Calculated properties

Q: What does HSE06+D3 give for a neutral vacant Te site (Va_{Te}) in Sn3PbCs8Te12 [C2]?
A: The total magnetic moment change ΔM upon vacancy formation is 0.00 μ_B.

Task: estimate the DFT (r2SCAN) result for a neutral S vacancy in NaSr4SnSe2S2 [P2/c].
Answer: total magnetic moment change ΔM upon vacancy formation 0.00 μ_B

Task: estimate the r2SCAN+rVV10 result for a neutral vacant In site (Va_{In}) in In5LiSe8 [P4332].
Answer: total magnetic moment change ΔM upon vacancy formation 1 μ_B

Q: What does DFT (r2SCAN) give for a neutral vacant O site (Va_{O}) in zinc orthostannate [P4122]?
A: The total magnetic moment change ΔM upon vacancy formation is 0.00 μ_B.

Q: What does DFT (r2SCAN) give for a neutral Se vacancy in Tl2SrSe2 [R-3m]?
A: The total magnetic moment change ΔM upon vacancy formation is 0.00 μ_B.

Task: estimate the DFT (r2SCAN) result for a neutral vacant Sr site (Va_{Sr}) in ThSr2Si4O12 [P4/nbm].
Answer: total magnetic moment change ΔM upon vacancy formation 0.00 μ_B

Q: What does DFT (r2SCAN) give for a neutral Al vacancy in Ca3Zn3Al10Te20 [P1] (remark: unsure)?
A: The total magnetic moment change ΔM upon vacancy formation is 0.00 μ_B.

Task: estimate the DFT (r2SCAN) result for a neutral vacant Co site (Va_{Co}) in Al8Cu3Co5 [Pm-3m].
Answer: total magnetic moment change ΔM upon vacancy formation 2.1 μ_B

Q: What does DFT (r2SCAN) give for a neutral vacant O site (Va_{O}) in MoWCu2O8 [P-1]?
A: The total magnetic moment change ΔM upon vacancy formation is 1.01 μ_B.

Q: What does r2SCANh give for a neutral vacant Cd site (Va_{Cd}) in Zn2Cd2PSe2Br [P2221]?
A: The total magnetic moment change ΔM upon vacancy formation is 0.00 μ_B.

Q: What does DFT (r2SCAN) give for a neutral vacant S site (Va_{S}) in cobalt arsenic sulfide [P213]?
A: The total magnetic moment change ΔM upon vacancy formation is 0.00 μ_B.

Q: What does DFT (r2SCAN) give for a neutral vacant Ir site (Va_{Ir}) in GaIr2 [Pm]?
A: The total magnetic moment change ΔM upon vacancy formation is 0.00 μ_B.